Computed values

DD-r2SCANH run on AlGaIn2As4 (Pm) finished: calculated widest gap in the density of states around E_F = 0.956 eV, calculated gap between the highest occupied and lowest unoccupied levels = 0.956 eV